Computed values

PBEsol gives Zr4PSe5 (C2/m) an E_form of -1.42 eV atom⁻¹.
PET-OMat-S (machine-learned potential) gives W₂Pd₃Pt₃ (C222) an E_form of -0.18 eV atom⁻¹.
r²SCAN+D4 gives BaMgAu (P6̄2m) (remark: doubtful: it includes the strain energy of another functional's geometry) an E_form of -0.56 eV atom⁻¹.
r²SCAN predicts that CdSnSb₂ (Amm2) has an E_form of -0.04 eV atom⁻¹.
MACE-MPA-0 (machine-learned potential) gives Rh₄NiPdZn₆ (I4/mmm) an E_form of -0.41 eV atom⁻¹.
SevenNet-0 (machine-learned potential) predicts that Ti3Ni4Ge2Si2 (Immm) has an E_form of -0.76 eV atom⁻¹.
r²SCAN gives TiFe₂Cd (P4/mmm) (remark: doubtful) an E_form of 0.09 eV atom⁻¹.
optB88-vdW predicts that SnReTe₄ (P2/m) has an E_form of 0.08 eV atom⁻¹.
LDA predicts that ordered In₀.₅Ga₀.₂₅Al₀.₂₅As (R3m) (remark: doubtful: it includes the strain energy of another functional's geometry) has an E_form of -0.29 eV atom⁻¹.
r²SCAN+D3(BJ) predicts that ordered HfS₀.₅Se₁.₅ (Fmm2) has an E_form of -1.16 eV atom⁻¹.
rev-vdW-DF2 predicts that SbTeSe₄ (C2) has an E_form of -0.09 eV atom⁻¹.
r²SCAN predicts that LaNi₂In (P6₃/mmc) has an E_form of -0.38 eV atom⁻¹.